Calculated properties

| Formula | Symmetry | System | Theory | Result |
|---|---|---|---|---|
| tetragonal Al3Os2 | I4/mmm | freestanding 0.67 nm (101) film, 11 atomic layers, both faces Al-terminated and cut 0.59 Å above the next Al layer, 300 K, current along [010], by projection on atomic spheres | r2SCAN meta-GGA | fraction of the ballistic conductance carried by layer 1 from the top (Al) 1.5 %; fraction of the ballistic conductance carried by layer 2 from the top (Al) 3.0 %; fraction of the ballistic conductance carried by layer 3 from the top (Os) 29.3 %; fraction of the ballistic conductance carried by layer 4 from the top (Os) 14.2 %; fraction of the ballistic conductance carried by layer 5 from the top (Al) 1.6 %; fraction of the ballistic conductance carried by layer 6 from the top (Al) 0.9 % |
| cubic osmium monosilicide (OsSi) | Pm-3m | freestanding 0.44 nm (100) film, 3 atomic layers, both faces Si-terminated, 300 K, current along [010], by projection on atomic spheres | r2SCAN meta-GGA | fraction of the ballistic conductance carried by layer 1 from the top (Si) 25.6 %; fraction of the ballistic conductance carried by layer 2 from the top (Os) 48.9 % |